4H-SiC (space group No. 186), defect pair of an As atom occupying a Si lattice site and a F atom occupying a C lattice site, charge-state-specific ground-state geometry by HSE06 (remark: not checked against measurements) => (2+/1+) level relative to the valence band maximum 1.99 eV, pressure coefficient of the (+2/+1) charge transition level with respect to the valence band edge 9 meV/GPa, pressure coefficient of the (+2/+1) transition level relative to the conduction band, as depth below the CBM -7 meV/GPa